Calculated properties

orthorhombic Pd<sub>3</sub>Se (space group Cmcm, orthorhombic) | DFT (r2SCAN) | absorption cross section per unit volume of a small sphere in water from 400 to 700 nm: 17 μm²/μm³ | absorption cross section per unit volume of a small sphere in water from 700 to 1350 nm: 5.5 μm²/μm³
monoclinic Dy<sub>2</sub>HoLi<sub>3</sub>Se<sub>6</sub> (space group C2/m, monoclinic) | DFT (r2SCAN) | mean atomic volume: 23.0 Å3/atom
Co5Al3 (space group Cmmm) | DFT (r2SCAN) | ε″ (interband, 3 eV): 11 | ε″ (interband, 5 eV): 7.2
rhombohedral CrHg<sub>2</sub>O<sub>6</sub>Pa (space group R-3, rhombohedral) | r2SCAN+U shifted to the HSE06 gap | computed optical absorption onset relative to E<sub>g</sub>: 0.88 eV | threshold energy for direct absorption of 10 per micrometer: 4.16 eV | absorption coefficient at 589 nm from direct transitions: 0.00 per μm | ideal solar cell efficiency for a 0.5 μm thick absorber with direct absorption only: 4.0 %
hexagonal Pd<sub>6</sub>SbSn<sub>2</sub> (space group P-62m, hexagonal) | DFT (r2SCAN) | average Bader volume per Pd atom: 17.3 Å^3 | average Bader volume per Sn atom: 16.7 Å^3 | average Bader volume per Sb atom: 17.0 Å^3
triclinic F<sub>4</sub>Ti (space group P-1, triclinic) | r2SCAN + SOC | spin-orbit-induced spin splitting in the valence band: 0.00 meV | valence-band linear Rashba/Dresselhaus spin-splitting coefficient: 0.00 eV Å | magnitude of the conduction-band spin splitting: 0.00 meV | conduction band spin splitting parameter α<sub>c</sub>: 0.00 eV Å
tetragonal AsCuPd (space group I4mm, tetragonal) | DFT (r2SCAN) | R at λ = 450 nm: 55 % | R at λ = 550 nm: 53 % | R at λ = 633 nm: 53 % | R at λ = 650 nm: 53 %
orthorhombic IrPd<sub>2</sub>Se<sub>2</sub> (space group Ibam, orthorhombic) | DFT (r2SCAN) | computed band gap: 0.00 eV